Formula; Symmetry; System; Theory; Remark; Result; experiment
(120) ZnBeTe2 surface; Pna2_1, no. 33; -; DFT (r2SCAN); -; γ_surf 0.33 J/m^2; -
YSnTe3; R3m, no. 160; -; DFT (r2SCAN); -; computed Eg 0.00 eV; -
Sn3Ge19Si4; R3, no. 146; -; r2SCAN+rVV10; -; magnetic moment per atom 0.00 μB per atom; -
Ti4MoN4; I4/m, no. 87; dilute solid solution of oxygen; DFT (r2SCAN); -; "enthalpy of solution of O substituting for N -4.28 eV; solution energy of O on the N site at saturation 0.36 eV; change in supercell volume on replacing one nitrogen atom with oxygen 0.7 Å³"; -
Na3CuNb2Sb2O12; P-1; -; DFT (r2SCAN); -; K0 76 GPa; -
ZrNbTe8; P4/mcc; (110) surface; r2SCAN+rVV10; -; WF 4.99 eV; -
elemental silicon (Si); P4_2/ncm, no. 138; -; DFT (r2SCAN); -; "mass density 2.24 g/cm^3; energy of cohesion 4.61 eV atom⁻¹"; "Si (Fd-3m): cohesive energy = 456 kJ/mol (heat of atomization); Si (α): density = 2.33 g/cm³ (298 K)"
AcVO4; I4_1/amd, no. 141; Si at the vanadium position; r2SCAN, against HSE06's band edges; -; "acceptor ionisation energy (EA − EV) 1.77 eV; ionization energy of the deepest defect level, measured from the nearer band edge 1.77 eV"; -
Sr2HfGeO6; Fm-3m, no. 225; -; DFT (r2SCAN); -; formation enthalpy -3.08 eV atom⁻¹; -
RhCuAl2; P4/mmm, no. 123; -; DFT (r2SCAN); -; "mass density 6.99 g/cm^3; energy of cohesion 4.83 eV atom⁻¹; DOS(EF) 0.269 per eV per atom"; -
VAl; P4/mmm, no. 123; -; DFT (r2SCAN); -; "maximum local magnetic moment 1.73 μ_B; μ0M 0.00 T; magnitude of the spin polarisation of the Fermi-level density of states 0.00 %; energy change from FM to the most stable non-FM ordering -45 meV per magnetic atom"; -
Ba2SrCa2Si2N6; C2/c, no. 15; -; DFT (r2SCAN); -; "shear modulus 42 GPa; tensile modulus 108 GPa"; -
Hf3Zr7TlC9Sb; P-6m2, no. 187; -; DFT (r2SCAN); -; "particle elongation (Gibbs–Wulff construction) 1; flatness of the equilibrium crystal shape 10.59; relative area of the most exposed facet family in the Wulff construction 84 %; area-averaged γ of the equilibrium crystal shape (ECS) 0.65 J/m^2; sphericity Ψ of the equilibrium particle shape 0.43"; -
Si5As3H; P-3m1; -; DFT (r2SCAN); -; mean atomic volume 22.3 A^3/atom; -
Mg3ZnO4; P4/mmm; -; DFT (r2SCAN); -; mean atomic volume 9.4 A^3/atom; -
Fe5Ni3; P4/mmm; (111) surface; DFT (r2SCAN); -; WF 4.67 eV; -
(10-1) Ir2Si surface; P2/m, no. 10; -; DFT (r2SCAN); -; γ_surf 1.97 J/m^2; -
Sc2CS; P6_3/mmc, no. 194; -; DFT (r2SCAN); -; computed Eg 0.00 eV; -
TlAg12Ga5B6O24; C2, no. 5; -; r2SCANh; -; mean atomic volume 11.4 A^3/atom; -
Cs6Na3Cl2; P4/mbm, no. 127; -; r2SCAN+rVV10; -; computed Eg 0.00 eV; -
quaternary Heusler MnCoRhSn; -; -; DFT (r2SCAN); -; "shear modulus 76 GPa; tensile modulus 197 GPa"; -
thulium hafnate (Tm2Hf2O7); Ama2, no. 40; -; DFT (r2SCAN); -; formation enthalpy -3.88 eV atom⁻¹; -
RhIr; I4_1/amd, no. 141; -; DFT (r2SCAN); -; formation enthalpy -0.03 eV atom⁻¹; -
barium aluminum niobate (Ba2AlNbO6); P6_3mc, no. 186; (10-11) surface plane; DFT (r2SCAN); perhaps lowered by a distortion; γ_surf 1.20 J/m^2; -